Computed values

W(110) with Ge in a quarter of its top layer | RPBE (remark: the added element's arrangement is assumed) | work function: 4.45 eV
an O vacancy holding one H in amorphous In-Ga-Zn oxide (In:Ga:Zn = 1:1:2) | DFT-r2SCAN (remark: a learned potential made the glass; not checked against measurements) | standard deviation over sites of the reaction energy per H of filling the vacancy from H2 gas (charge 0 when empty and +1 when filled, Fermi level at the conduction band minimum): 0.33 eV | standard deviation over sites of the reaction energy per H of filling the vacancy from H2 gas (charge +2 when empty and +1 when filled, Fermi level at the conduction band minimum): 0.46 eV
a-SiO2 with 4.1 Si-CH3 groups/nm², etch step (*O)2Si(CH3)2 + H2O(g) → (*O)2Si(CH3)(OH) + CH4(g) (H2O replacing CH3), Si site with initial bond lengths Si-O 1.64, 1.65 Å and Si-C 1.84, 1.85 Å, breaking the 1.85 Å bond, 1.45 nm² cell | HSE06-D3(BJ)//r2SCAN+rVV10 (remark: r2SCAN+rVV10 missed its lab check on barriers; may include the release of crowding strain; one patch of a glass that a learned potential made; one site of one small amorphous model) | activation barrier (from the adsorbed state): 2.30 eV | transition-state energy (relative to the separated reactants): 1.95 eV | reverse barrier (from the adsorbed products): 3.36 eV
the gas-phase reaction ZnH(OtBu) → ZnH + OtBu | PBE0-D3(BJ) | Zn-O distance to the leaving ligand in the reactant: 1.764 Å | total Wiberg-Mayer bond order to the leaving ligand: 0.38 | relaxed force constant of the bond that breaks: 342 N/m | Bader charge on the leaving ligand in the reactant: -0.64 e | electronic dissociation energy to unrelaxed fragments: 375 kJ/mol